Simulation summary

With r2SCAN, we obtain for tetragonal InCuAc2 (P4/mmm) a density ρ of 8.50 g/cm3, a formation energy ΔE_cp relative to the most competing phases of 90 meV atom⁻¹, an E_coh of 3.63 eV per atom and a total density of states (TDOS) at E_F of 1.14 per eV per atom.